{"compound": "Zn diffusion along the Σ11 (113)[1-10] symmetric tilt grain boundary in fcc Ir", "method": "DFT (r2SCAN)", "remark": "this method missed its lab check", "E_m of the substitutional Zn–Ir vacancy pair along [1-10] [eV]": 1.46, "E_m of the substitutional Zn–Ir vacancy pair along [33-2] [eV]": 2.51}